Y3CSb (Cmmm) | DFT (r2SCAN) | wavelength at the reflectance minimum: 480 nm | R_min at the reflectivity dip: 35 %
HfMoCo4 (F-43m) | DFT (r2SCAN) | wavelength at the reflectance minimum: 520 nm | R_min at the reflectivity dip: 56 %